Computed values

Formula	Symmetry	System	Theory	Remark	Result
Y3CuGeS7	P63	Mg on Y's site	r2SCAN with HSE06 band edges	further charges may be stable	acceptor level (−/0) above Ev 0.63 eV; acceptor level (−/0) below Ec 2.23 eV
B1 SrS	-	sulfur interstitial (S_i)	r2SCAN+rVV10 with HSE06 band edges	-	double donor level (+/2+) above Ev 0.07 eV; double donor level (+/2+) below Ec 3.38 eV; donor level (0/+) above Ev 0.40 eV; donor level (0/+) below Ec 3.05 eV; transition level (2−/0) above Ev 3.32 eV; transition level (2−/0) below Ec 0.13 eV
orthorhombic Al5As3S3	Pmm2	sulfur on the aluminum site (S_Al), site at 0 0 0, multiplicity 1, Wyckoff letter a	DD-RSH-CAM	-	double donor level (+/2+) above Ev 0.32 eV; double donor level (+/2+) below Ec 2.35 eV; donor level (0/+) above Ev 0.92 eV; donor level (0/+) below Ec 1.75 eV; acceptor level (−/0) above Ev 1.51 eV; acceptor level (−/0) below Ec 1.16 eV
cubic PtDySb	F-43m	interstitial hydrogen atom (H_i)	r2SCAN with HSE06 band edges	4f levels left out	transition level (−/+) above Ev 0.22 eV; transition level (−/+) below Ec 0.55 eV
tetragonal ZnCdGe2P4	I-4	phosphorus vacancy (V_P)	r2SCAN with HSE06 band edges	-	donor level (0/+) above Ev 0.47 eV; donor level (0/+) below Ec 1.38 eV; acceptor level (−/0) above Ev 0.75 eV; acceptor level (−/0) below Ec 1.10 eV
Cu2P7	C2/m	Si on P's site, site 8j at 0.02 0.25 0.58	HSE06	-	acceptor level (−/0) above Ev 0.16 eV; acceptor level (−/0) below Ec 1.12 eV
tetragonal Al2Ca3O6	I4/mmm	oxygen vacancy (V_O), Wyckoff site 8g, x = 0, y = 0.5, z = 0.08	r2SCAN with HSE06 band edges	-	double donor level (+/2+) above Ev 2.84 eV; double donor level (+/2+) below Ec 1.37 eV; donor level (0/+) above Ev 3.08 eV; donor level (0/+) below Ec 1.13 eV; acceptor level (−/0) above Ev 3.52 eV; acceptor level (−/0) below Ec 0.68 eV
β-Ga2O3	C2/m	N on O's site next to N on O's site	HSE06	-	triple donor level (2+/3+) above Ev 1.55 eV; triple donor level (2+/3+) below Ec 2.64 eV; transition level (0/2+) above Ev 1.87 eV; transition level (0/2+) below Ec 2.31 eV; transition level (2−/0) above Ev 3.67 eV; transition level (2−/0) below Ec 0.52 eV